compound, case, functional, remark, result
adsorbate-free anatase TiO₂(101), "ordered monolayer of the carboxylic acid C13H10O2 (R-COOH → RCOO* + H*, R = biphenyl-4-yl, H* on a surface anion), molecules packed at 3.45 per nm², 2 to a cell", optB88-vdW on rev-vdW-DF2 geometries, "not checked against measurements; protons moved, so the layer isn't quite the equation's product", reaction energy per molecule relative to the uncoated surface and gas-phase molecules (negative = favorable) -2.24 eV
isolated Y⁰–Pb⁰ atom pair, "lowest state found, referenced to the free atoms", scalar-relativistic r2SCAN, "not checked against measurements; lacks spin-orbit coupling, which matters here", interaction potential at an internuclear distance of 1.8 Å 12.19 eV; interaction potential at an internuclear distance of 2 Å 4.678 eV; interaction potential at an internuclear distance of 2.2 Å 1.063 eV; interaction potential at an internuclear distance of 2.4 Å -0.612 eV; interaction potential at an internuclear distance of 2.6 Å -1.517 eV
the reaction MoF5* + SiI3* → MoF4* + SiFI3* on Si-terminated Mo3Si(110), -, harmonic transition-state theory on rev-vdW-DF2, this method missed its lab check on barriers, "common logarithm of the rate constant of the forward reaction in s⁻¹ per site, at 200 °C and unit coverages -0.6; common logarithm of the rate constant of the forward reaction in s⁻¹ per site, at 300 °C and unit coverages 1.8; common logarithm of the rate constant of the forward reaction in s⁻¹ per site, at 400 °C and unit coverages 3.4"
"GaN (wurtzite), Gd content 16.7% of cation sites", "biaxially strained (+3%) (0001) film, single Ga₄₀Gd₈N₄₈ SQS, coherent polarization reversal through the layered hexagonal phase", r2SCAN meta-GGA, the same calculation in r2SCAN+rVV10 missed its lab check; real films switch at far lower fields, "intrinsic coercive field from max. dE/dP along the path, forward switching 29.3 MV/cm; theoretical intrinsic coercivity from the steepest slope of the polarization-reversal path, backward 29.4 MV/cm"